Calculated properties

tetragonal TiHfSi (1 0 0) surface [P4/nmm], 11.2 Å thick film / DFT (PBEsol) / electron work function: 3.94 eV
CaIrGaAl [R3m], (11-20) surface, 12.8 Å film / DFT (r2SCAN) / electron work function: 4.09 eV
tetragonal Ir<sub>2</sub>Zr<sub>2</sub>La (1 0 0) surface [I4/mmm], 6.8 Å thick film / DFT (r2SCAN) / electron work function: 3.63 eV
tetragonal PdCoFeMn (1 1 0) surface [P4mm], 7.7 Å thick film / GAM / electron work function: 4.26 eV
tetragonal PdPt<sub>2</sub>Ti<sub>2</sub> (1 0 0) surface [P4/mbm], 10.9 Å thick film / DFT (r2SCAN) / electron work function: 4.29 eV
Pd<sub>3</sub>ScCa<sub>2</sub>, (101) thin film, thickness: approx. 10 Å, indexing: ordered cell, substitution: La for outermost Ca / MVS / electron work function: 2.90 eV
MnIr4 [I4/m], (110) surface, 8.5 Å film / DFT (PBEsol) (remark: not the ground state) / electron work function: 5.19 eV
trigonal AlCuPt (11-20) surface [P-3m1], 8.5 Å thick film / DFT (PBEsol) (remark: doubtful) / electron work function: 5.03 eV
tetragonal NiCoTa (1 0 0) surface [I4mm], 4.7 Å thick film / DFT (PBEsol) / electron work function: 4.36 eV
PdNi3GeSi [P3m1], (11-20) surface, 4.0 Å film / DFT (PBEsol) / electron work function: 4.94 eV
HfNbAu [P4/nmm], (100) surface, 3.4 Å film / DFT (r2SCAN) / electron work function: 3.79 eV
TaSn<sub>2</sub>TiS<sub>8</sub>, neutral V<sub>S</sub> (next to 2 Sn and 1 Ti) in a sheet, supercell of 36 atoms / DFT (PBEsol) / electron work function: 5.70 eV
MgZrAg [P4/nmm], (110) surface, 11.6 Å film / r2SCAN+SOC / electron work function: 3.97 eV
In<sub>2</sub>NiCa, (001) thin film, film thickness ~8 Å / DFT-LDA / electron work function: 4.14 eV
Pt3Au2Cu4 [C2/m], (100) surface, 8.0 Å film / HSE12s+SOC / electron work function: 4.73 eV
orthorhombic Mn<sub>3</sub>P (0 0 1) surface [Cmcm], 8.6 Å thick film / r2SCAN+rVV10 (remark: not the ground state) / electron work function: 3.89 eV
orthorhombic RuN<sub>2</sub> (1 0 0) surface [Pnnm], 6.1 Å thick film / DFT (PBEsol) / electron work function: 4.83 eV
orthorhombic Pt<sub>5</sub>W (0 1 0) surface [Cmmm], 11.7 Å thick film / optB88-vdW / electron work function: 4.99 eV
hexagonal GaCuTi<sub>4</sub>N<sub>2</sub> (11-20) surface [P-6m2], 7.4 Å thick film / DFT-LDA / electron work function: 3.26 eV
ScZrRuFe [F-43m], (110) surface, 6.7 Å film / hybrid DFT (HSE06) / electron work function: 4.25 eV
tetragonal BiAu<sub>3</sub>Mg<sub>2</sub> (1 0 1) surface [P4/mmm], 6.3 Å thick film / DFT (r2SCAN) / electron work function: 3.70 eV
FePd6Zn5 [C2/m], (100) surface, 6.5 Å film / PBEsol+SOC / electron work function: 4.80 eV
rhombohedral Ni<sub>3</sub>Pd (10-10) surface [R-3m], 3.7 Å thick film / DFT (PBEsol) / electron work function: 4.99 eV
Ge<sub>3</sub>Te<sub>4</sub>, (001) thin film, thickness ≈ 12 Å, S substituted for the outermost Te / DFT-LDA / electron work function: 5.32 eV